Computed values

Calculations on a (001) slab of BeP2 (beryllium phosphide) (space group C2/c) (BeP termination above 2 P) with r²SCAN yield a filled surface states above valence top of 0.41 eV and a tensile surface stress averaged over directions of 0.9 N/m.
With r²SCAN, we obtain for a (105) slab of Sr3Al2O6 (strontium aluminum oxide) (space group I4/mmm) (O termination above O) a filled surface states above valence top of 0.51 eV, an empty surface states below conduction bottom of 0.69 eV and a tensile surface stress averaged over directions of 0.7 N/m.